- monoclinic ordered In0.5Ga0.5N (Cc), substitutional cadmium on the indium site (site 1 of 2), site fraction 1/12: r2SCAN meta-GGA lattice parameter a 6.771 Å, lattice parameter b 11.60 Å, lattice parameter c 5.442 Å, average of the 4 shortest interatomic distances from the doping site 2.224 Å, ΔV_atom/V_atom 0.140 %